DFT results

Compound & Space group & System & Method & Remark & Result \\
\hline
rutile GeO$_2$ & P4$_2$/mnm, tetragonal & Ni$_{Ge}$ center, charge 0, atom: Ge with 6 O at 1.87 to 1.91 Å, 2.9 Å from the defect & r2SCAN ΔSCF & such values missed their lab check & core-level Ge 2p binding-energy shift (relative to the perfect crystal) -0.16 eV; initial-state part of the Ge 2p shift (relative to the perfect crystal) -0.10 eV; final-state (screening) part of the Ge 2p shift (relative to the perfect crystal) -0.06 eV \\
Ge(110)–GeO$_2$ interface & - & Ge atom (bonded to 3 Ge at 2.48 to 2.50 Å; 0.0 Å from the defect's centre; 0.5 Å into the Ge from the interface) at a Ge dangling bond (backed by three Ge) (charge -1; 0.5 Å into the Ge from the interface) in a stack & PBEsol ΔSCF on HSE06 geometries & atoms' shifts narrowly missed their lab check; one small model of the interface & core-level Ge 2p binding-energy shift (relative to the same atom without the defect) -0.86 eV; initial-state part of the Ge 2p shift (relative to the same atom without the defect) -0.78 eV; final-state (screening) part of the Ge 2p shift (relative to the same atom without the defect) -0.08 eV \\
SiO2 on Si0.75Ge0.25(001) strained to Si & - & Ge atom (bonded to 3 Si at 2.42 to 2.58 Å; 2.0 Å from the defect's centre; 6.3 Å into the Si0.75Ge0.25 from the interface) at a Ge vacancy (charge 0; 7.7 Å into the Si0.75Ge0.25 from the interface) in a stack & r2SCAN ΔSCF on HSE06 geometries & atoms' shifts narrowly missed their lab check; one small model of the interface; the alloy is an ordered stand-in & core-level Ge 2p binding-energy shift (relative to the same atom without the defect) -0.07 eV \\
commensurately grown Si$_{0.5}$Ge$_{0.5}$ on the (001) surface of silicon & - & Ge atom (bonded to 3 Si at 2.40 to 2.54 Å; 2.1 Å from the defect's centre; 2.1 Å into the Si0.5Ge0.5 from the interface) at a Si vacancy (charge 0; 0.7 Å into the Si0.5Ge0.5 from the interface) in a stack & r2SCAN ΔSCF on HSE06 geometries & atoms' shifts narrowly missed their lab check; one small model of the interface & core-level Ge 2p binding-energy shift (relative to the same atom without the defect) -0.26 eV \\
cubic Y2O3 & Ia-3 & F on O's site next to Ge on Y's site, charge 0, on the Y site with 6 O at 2.28 Å, atom: Ge with 3 O at 1.95 to 2.04 Å, part of the defect & r2SCAN ΔSCF & such values missed their lab check & core-level Ge 2p binding-energy shift (relative to Ge on Y's site at charge +1) -1.49 eV; initial-state part of the Ge 2p shift (relative to Ge on Y's site at charge +1) -1.40 eV; final-state (screening) part of the Ge 2p shift (relative to Ge on Y's site at charge +1) -0.09 eV \\
α-Al2O3 & R-3c & Ge on Al's site next to Y on Al's site, charge +1, atom: Ge with 6 O at 1.87 to 1.94 Å, part of the defect & r2SCAN ΔSCF & such values missed their lab check & core-level Ge 2p binding-energy shift (relative to Ge on Al's site at charge +1) -0.19 eV; initial-state part of the Ge 2p shift (relative to Ge on Al's site at charge +1) -0.17 eV; final-state (screening) part of the Ge 2p shift (relative to Ge on Al's site at charge +1) -0.02 eV \\
diamond cubic Si & Fd-3m & Ge on Si's site next to Te on Si's site, charge 0, atom: Ge with 3 Si at 2.36 to 2.37 Å and 1 Te at 2.76 Å, part of the defect & PBEsol ΔSCF on r2SCAN geometries & such values missed their lab check; one k-point can split like atoms by about 0.3 eV; less sure, as charge may have moved towards the hole & core-level Ge 2p binding-energy shift (relative to Ge on Si's site at charge 0) 0.04 eV \\
Ge & - & nearest-neighbor S$_{Ge}$–C$_{Ge}$ pair, at the measured lattice, charge 0, atom: Ge with 1 C at 1.94 Å and 3 Ge at 2.46 to 2.51 Å, 1.9 Å from the defect & r2SCAN ΔSCF & such values missed their lab check; one k-point can split like atoms by about 0.3 eV & core-level Ge 2p binding-energy shift (relative to the perfect crystal) 0.01 eV; initial-state part of the Ge 2p shift (relative to the perfect crystal) -0.07 eV; final-state (screening) part of the Ge 2p shift (relative to the perfect crystal) 0.08 eV \\
hexagonal La2O3 & P-3m1 & Ge on La's site next to a vacancy of O, charge -1, on the O site with 4 La at 2.37 to 2.45 Å, atom: Ge with 2 O at 1.98 to 2.08 Å, part of the defect & r2SCAN ΔSCF & such values missed their lab check & core-level Ge 2p binding-energy shift (relative to Ge on La's site at charge +1) -2.53 eV; initial-state part of the Ge 2p shift (relative to Ge on La's site at charge +1) -1.67 eV; final-state (screening) part of the Ge 2p shift (relative to Ge on La's site at charge +1) -0.86 eV \\